Computed values

## Pd, Ru at a substitutional site (Ru_Pd), 1 out of 27
DFT-PBEsol results
substitution energy E_sub: 0.7 eV

## (001)-oriented ordered Sn0.5Ge0.5O2 surface (P2/c), 5.1 Å thick
hybrid DFT (HSE06) results
electron affinity: 5.5 eV

## thorium copper silicide ThCu2Si2 (I4/mmm)
DFT-PBEsol results
density of electronic states g(E) within roughly 0.2 eV on either side of the Fermi level: 0.302 states/eV per atom

## ordered YTa0.5Nb0.5O4 (Immm)
DFT (r2SCAN) results
remark: doubtful: it includes the strain energy of another functional's geometry
formation energy: -3.3 eV per atom

## ordered Sn1.5Ge1.5N4 (R-3m), neutral Sn-site vacancy (V_Sn), supercell of 28 atoms
revPBE results
total spin moment per cell: 4 Bohr magnetons
maximum site-projected spin moment: 0.622 Bohr magnetons

## InGa2Al3As6 (Pm), Pb substituting for Ga (site 1 of 2), 1 in 4
hybrid DFT (HSE06) results
calculated max. energy gap near E_F: 0.312 eV
calculated energy separation between the highest filled and lowest empty states: 0.000 eV

## Hf4C3N (Pm-3m)
SCAN results
density of electronic states g(E) within roughly 0.4 eV on either side of the Fermi level: 0.180 states/eV per atom

## Sn2Si4C3Ge3 (Pmm2), Ga replacing Si (Ga_Si) (next to 4 Ge), 1 out of 8
r²SCAN+rVV10 results
density of electronic states g(E) within roughly 0.4 eV on either side of the Fermi level: 0.088 states/eV per atom

## trigonal Se, neutral single vacancy (V_Se), in-plane strain: +3% biaxial, plane: (0001), cell size: 27 atoms, μ_i = μ_i(pure element)
DFT (LDA) results
remark: doubtful: it includes the strain energy of another functional's geometry
formation enthalpy: 1.6 eV

## zinc hafnium tin oxide Zn2HfSnO6 (R3)
DFT-PBEsol results
length of lattice vector a: 5.278 Å
cell parameter along the c axis: 14.20 Å
volumetric mass density: 7.617 g/cm³
nearest-neighbor distance averaged over all atoms: 1.998 Å
average nearest-neighbor distance around Zn (CN = 3): 1.985 Å

## TaNbO5 (Pmm2), Mo substituting for Ta (5-fold site), 1 in 4
DFT-PBE results
length of lattice vector a: 3.833 Å
b-axis length: 7.408 Å
cell parameter along the c axis: 6.244 Å
mean distance between the dopant and its 5 nearest neighbours: 1.898 Å
relative change in volume per atom: -0.242 %

## ordered CuIn0.5Ga0.5O2 (P-3m1), neutral O-site vacancy (V_O) (next to 1 Cu), 32 atoms per supercell, pure elements as reference
MACE-MPA-0 (machine-learned potential) results
formation enthalpy: 4.3 eV